MEAM (force field) gives a D022-TiNi$_{3}$(100) slab (5.3-Å-thick slab) a surface energy σ of 2.40 J m⁻².

MGGAC gives Pb substituting for Mg in MgAg2Zn (Fm-3m) (1 in 8) a D(E) averaged from about 0.4 eV below to about 0.4 eV above E$_{F}$ of 0.255 states/eV per atom.

r²SCAN gives an In$_{5}$Te$_{2}$Se$_{2}$S(11$\bar{2}$0) slab (R3m, No. 160) (4.2-Å-thick slab) a calculated bandgap of 0.00 eV.

HSE06 gives the (11-20) surface of In4P3As (R3m) (10.5 Å film) a calculated direct band gap of 1.650 eV.

LDA predicts that a (001) slab of Ti$_{2}$Rh$_{3}$ (≈8 Å thick, Rh → Co substitution at the outermost Rh sites) (remark: doubtful) has a work function φ of 4.66 eV.

GGA-PBEsol gives the neutral Hf vacancy (11-fold site) in Hf$_{5}$Sb$_{3}$ (Fmmm, No. 69) (32 atoms/cell) a D(E) averaged from about 0.4 eV below to about 0.4 eV above E$_{F}$ of 0.561 states/eV per atom.

HSE06+D3(BJ) gives I on the Te site (site 1 of 3) in Hf$_{2}$TiSe$_{3}$Te$_{3}$ (P3m1, No. 156) (substituted fraction x = 1/12) a D(E) averaged from about 0.4 eV below to about 0.4 eV above E$_{F}$ of 0.238 states/eV per atom.

GGA-PBEsol gives the neutral Br vacancy in Cs$_{2}$KCrBr$_{6}$ (Fm$\bar{3}$m, No. 225) (30-atom simulation cell, with respect to the elemental phases) an E$_{form}$ of 2.05 eV.

GGA-PBEsol predicts that W on the Sc site (next to 3 As, 2 S and 1 Sb) in Sc$_{6}$SbAs$_{3}$S$_{2}$ (P$\bar{1}$, No. 2) (substituted fraction x = 1/18) (remark: doubtful: this method may have relaxed the cell to another structure than the given one) has a substitution energy of 4.58 eV.

LDA gives the (001) surface of scheelite-type CaMoO4 (I41/a) (8.5 Å film) (remark: doubtful: it includes the strain energy of another functional's geometry) a surface energy σ of 0.74 J m⁻².

HSE06 gives TiPt$_{2}$CuAl$_{2}$ (P2/m, No. 10) a D(E) averaged from about 0.4 eV below to about 0.4 eV above E$_{F}$ of 0.307 states/eV per atom.

MEAM (force field) predicts that the (10-11) surface of Co4Cu (R-3m) (8.5 Å film) has a surface energy σ of 2.03 J m⁻².